Computed values

CSi₅ (P3m1, no. 156) | r2SCAN | density: 2.516 g/cm³ | mean distance to the nearest neighbour: 2.130 Å | lattice constant a: 3.598 Å | lattice constant c: 8.976 Å | mean distance from the C site to its 4 nearest neighbours: 2.092 Å